| Compound | Space group | System | Functional | Bader charge of one O atom 4.3 Å from the defect center [e] | Bader charge of one O atom 4.4 Å from the defect center [e] | Bader charge of one O atom 4.5 Å from the defect center [e] | Bader charge of one O atom 5.3 Å from the defect center [e] |
|---|---|---|---|---|---|---|---|
| alpha-quartz silicon(IV) oxide | P3₂21, no. 154 | interstitial sodium atom adjacent to a carbon-for-oxygen substitution, charge state -1 | r2SCAN meta-GGA | -1.64 | -1.64 | -1.64 | -1.64 |